r2SCAN run on Be2Pb2P3Sb in C2, no. 5 finished: average distance from the Pb site to its 4 nearest neighbors = 2.699 Å
HSE06 run on AgPbAlTe3 in Cm finished: average distance from the Pb site to its 4 nearest neighbors = 3.158 Å